{"formula": "the reaction CH3CH(CH3)OH* → CH3CH(CH2)OH* + H* on Ru(0001) precovered with 2.0 CH2CHCHCH2 per nm²", "case": "1.02 nm² cell", "xc": "harmonic transition-state theory on RPBE//rev-vdW-DF2", "remark": "may be too fast, as any rise to the separated fragments isn't counted; the reactant is unbound in this method, so this means little", "log10 k_fwd (s⁻¹) at 200 °C": 2.5, "log10 k_fwd (s⁻¹) at 300 °C": 4.2, "log10 k_fwd (s⁻¹) at 400 °C": 5.5}
{"formula": "clean hexagonal La₂O₃(0001) slab", "case": "ordered monolayer of the sulfonic acid C12H26O3S (R-SO3H → RSO3* + H*, R = dodecyl, H* on a surface anion), surface density 3.74 molecules per nm², 2 in each cell", "xc": "optB88-vdW on rev-vdW-DF2 geometries", "remark": "this kind of calculation missed its lab check; such changes were mostly too negative; includes a rearrangement of the surface", "work function shift ΔΦ on coating (vacuum-level step, excluding band bending) [eV]": -1.13}
{"formula": "Cl at the coincidence interface of Ru(0001) with two sheets of graphene", "case": "one solute atom per 0.82 nm², matched at 13:16 surface cells, rotated by 13.9°, graphene strained by -1% and -1%", "xc": "rev-vdW-DF2", "remark": "the same calculation in r2SCAN missed its lab check; an idealized interface, with no sites tried inside the graphene", "strengthening/embrittling energy per solute atom in the Rice-Wang model (solute on the cleaved graphene face, embrittling when negative) [eV]": -0.16}
{"formula": "gas-phase ligand exchange Ti(N(CH3)2)2Cl2 + AlCl3 → Ti(N(CH3)2)Cl3 + Al(N(CH3)2)Cl2", "xc": "PBE0-D3(BJ)//ωB97X-D3(BJ)", "remark": "not checked against measurements", "ΔH_r(T = 298 K) [kJ/mol]": 2.2}
{"formula": "zinc telluride", "case": "substitutional silicon impurity at the zinc site (Si_Zn), neutral, off-site Si, vacancy–interstitial-like, defect concentration 1×10²⁰ cm⁻³", "xc": "PBEsol (partly with r2SCAN force constants) + T-matrix and Boltzmann transport", "remark": "the same calculation in r2SCAN missed its lab check", "k_L (T = 300 K, boundary scattering length 20 nm) [W m⁻¹ K⁻¹]": 2.14, "k_L (T = 300 K, boundary scattering length 100 nm) [W m⁻¹ K⁻¹]": 3.87, "k_L (T = 300 K, boundary scattering length 1000 nm) [W m⁻¹ K⁻¹]": 7.21}
{"formula": "gallium monoarsenide", "case": "chlorine at an interstitial site (Clᵢ), charge +1, defect conc. 1E20 cm-3, w/o free-carrier scattering", "xc": "HSE06 (partly with r2SCAN force constants) + T-matrix and Boltzmann transport", "remark": "the same calculation in r2SCAN missed its lab check on dopants that give free carriers; the defect's scattering is probably a little low; from a small supercell, whose images affect the defect strongly; rough, as an atom is too loosely held to be harmonic", "lattice thermal conductivity at room temperature with defect scattering from force-constant changes only (defect mass neglected) [W m⁻¹ K⁻¹]": 27.1}
{"formula": "HfO₂/SiO₂/(110) Si heterostructure", "case": "O atom (bonded to 2 Hf at 1.89 to 2.06 Å with an angle of 132°; 3.4 Å from the defect's centre; 3.2 Å into the amorphous HfO2 from the SiO2/HfO2 interface nearest the channel's lower face) at interstitial H (charge -1; 3.7 Å into the amorphous HfO2 from the SiO2/HfO2 interface nearest the channel's lower face) in a stack", "xc": "r2SCAN ΔSCF on HSE06 geometries", "remark": "atoms' shifts narrowly missed their lab check; one small model of the interface; includes a wider rearrangement of the stack; includes this model's interface dipole", "ΔBE of O 1s (reference: mean line inside the a-SiO₂ on top of the channel, defect absent) [eV]": -2.82}
{"formula": "bare rutile SnO2(110)", "case": "ordered monolayer of the carboxylic acid C12H25NO2 (R-COOH → RCOO* + H*, R = 11-aminoundecyl, H* on a surface anion), 4.66 molecules per nm², 2 per cell", "xc": "BEEF-vdW on rev-vdW-DF2 geometries", "remark": "not checked against measurements; sensitive to the slab's thickness; not every molecule is bonded to the surface; protons moved, so the layer isn't quite the equation's product", "energy of reaction per attached molecule starting from the unfunctionalised substrate and the gas (negative if downhill) [eV]": -2.23}
{"formula": "bare Pt(111) surface", "case": "surface Pt atom (bonded to 9 Pt, and to O of the adsorbate; level with the adsorbate-free surface's top heavy atom) beside intact adsorbed acetylacetone (enol), 0.94 nm⁻² coverage", "xc": "RPBE ΔSCF on r2SCAN+rVV10 geometries", "remark": "its lab check passed, but had no case like this", "binding energy of the Pt 4f7/2 photoemission line (zero at the Fermi level, calibrated using one measured line) [eV]": 71.23, "Pt 4f7/2 core-level shift with respect to the substrate line [eV]": 0.17}
{"formula": "reaction HfCp2Cl2* → HfCpCl2* + (Cp)* on Hf/N-terminated HfN(100)", "xc": "harmonic transition-state theory on optB88-vdW//rev-vdW-DF2", "remark": "the same calculation in rev-vdW-DF2 missed its lab check on barriers; DFT didn't follow the whole path", "log10 k_fwd (s⁻¹) at 200 °C": 11.6, "log10 k_fwd (s⁻¹) at 300 °C": 11.7, "log10 k_fwd (s⁻¹) at 400 °C": 11.7, "log10 of the reverse rate constant in s⁻¹ at 300 °C, per site at unit coverages": -2.8, "log10 of the reactive uptake coefficient per gas-surface collision at T = 300 °C": 0.0}
{"formula": "Ta₅N₆", "sg": "#193", "case": "O trapped at a vacancy of N, O neighbouring 5 Ta and 1 N, vacancy creation included, O from H₂O precursor giving off H₂, N removed to its elemental phase", "xc": "r2SCAN", "remark": "not checked against measurements; the real crystal is probably full of vacancies, unlike this ideal one", "solution energy E_sol excluding zero-point energy [eV]": 1.22, "ZPE-corrected solution energy [eV]": 0.99}
{"formula": "CuAu-I ordered In₀.₅Ga₀.₅As", "sg": "#115", "case": "vacancy–hydrogen complex (Va_Ga–Hᵢ), In and Ga in alternate (001) planes (the real alloy is mostly random), charge -2, Cs symmetry, local vibrational mode: the 2nd highest of 3, a bend or wag of H across its bond to As", "xc": "r2SCAN", "harm. freq. [1/cm]": 568, "harmonic vibrational frequency (64-site supercell, single k-point) [1/cm]": 567, "harmonic LVM frequency ω after D-for-H substitution at the defect [1/cm]": 408}
{"formula": "molybdenum monocarbide", "sg": "#187", "case": "vacancy-mediated nickel diffusion, substitutional on the C site, paired with V_C", "xc": "r2SCAN", "Q_B(Ni, TS) from Bader charge analysis [e]": -0.55, "Ni magnetic moment at the saddle point [Bohr magnetons]": 0, "saddle-point relaxation volume [Å³]": 9.6, "d_min(Ni-Mo) at the TS [Å]": 2.28, "d_min(Ni-C) at the TS [Å]": 2.84}
{"formula": "gas-phase dissociation Hf(OMe)4(NMe3) → Hf(OMe)4 + NMe3", "xc": "r2SCAN-D4//ωB97X-D3(BJ)", "remark": "not checked against measurements", "BDE at 0 K [eV]": 0.75}
{"formula": "Bi2O2Se", "sg": "I4/mmm", "case": "cleavage on the (001) plane, anti-ThCr2Si2-type structure, with a stepped cut in a cell of 3.89 × 7.79 Å", "xc": "r2SCAN+rVV10 on r2SCAN geometries", "remark": "not checked against measurements; the clean faces are a reconstruction, which may need heat to form; may depend on the slab's thickness", "relaxed cleavage energy (sum over both faces, most stable structure found in r2SCAN) [J/m^2]": 1.319}
{"formula": "the gas-phase oxidative addition CuCp + H2O → CuHCp(OH)", "xc": "ωB97X-D3(BJ)", "Cu Hirshfeld charge (first reactant) [e]": 0.42, "length of the oxygen–hydrogen bond that reacts in the second reactant [Å]": 0.96, "BO_Mayer(O–H) of the reacting bond in reactant 2": 1.00, "net atomic charge of O in the second reactant from Hirshfeld analysis [e]": -0.33}